Computed values

- FeCoIr2 in I-4m2, tetragonal: r²SCAN real part ε_1 of the complex permittivity for 633 nm light 1.9, ε″(633 nm) 41
- MgAg3Au2 in R32, rhombohedral: r²SCAN CIELAB lightness L* 93, color coordinate a* -1, CIELAB b* 7, chroma in the CIE L*a*b* colour space 7
- C9H14N3O10S3Tb in P-1, triclinic: r2SCAN+rVV10 H–O nearest-neighbor distance 0.97 angstrom, H–C nearest-neighbor distance 1.09 angstrom, C–O nearest-neighbor distance 1.25 angstrom, N–C nearest-neighbor distance 1.33 angstrom, C–S nearest-neighbor distance 1.74 angstrom, Tb–O nearest-neighbor distance 2.33 angstrom
- MgPtNpO6 in P-31c: r²SCAN volume per atom 12 Å³ per atom